Crystal & Space group & System & Theory & Remark & Defect formation energy [eV] \\
\hline
Ta₃Pd₇Au₂ & I4/mmm, #139 & neutral Au-on-Pd antisite (next to 2 Au, 6 Pd and 4 Ta), vs. pure elements, 24 atoms/cell & PET-OMAD-S (machine-learned potential) & - & 0.65 \\
MgZnO₂ & P6₃mc, #186 & neutral O monovacancy (next to 1 Mg and 3 Zn), vs. pure elements, 32 atoms/cell & r²SCAN+D3(BJ) & - & 4.81 \\
Ga7P3As3Sb & Cm & neutral P vacancy (site 3 of 3), 42-atom cell, from the pure elements & PBEsol & doubtful: it relaxed to a cell whose proportions differ from the given one's by over 8% & 3.19 \\
Sn₂Pt₃S₂Se₈ & P3m1, #156 & neutral Sn-on-Se antisite (site 1 of 8), vs. pure elements, 45 atoms/cell & rVV10 & - & 0.43 \\
InAlAsSb & P3m1, #156 & neutral Al-on-As antisite, vs. pure elements, 36 atoms/cell & BEEF-vdW & doubtful & 2.33 \\
YGa3 & Pm-3m & neutral Y interstitial, 32-atom cell, Y-rich & MS2 & doubtful: it includes the strain energy of another functional's geometry & -0.66 \\
Ba₃ScFe₂O₉ & P3̄m1, #164 & neutral Ba monovacancy (site 2 of 2), vs. pure elements, 30 atoms/cell & HSE06 & doubtful: it includes the strain energy of another functional's geometry & 9.68 \\
Mg7Zn & P-6m2 & neutral Mg-on-Zn antisite, 48-atom cell, Zn-rich & r2SCAN & - & 0.03 \\